Computed values

Compound & Symmetry & Method & ⟨d$_{NN}$⟩ (Cs site, 8-fold coordination) [Å] \\
\hline
CsH3Cu2S2O10 & C2/m & r²SCAN & 3.164 \\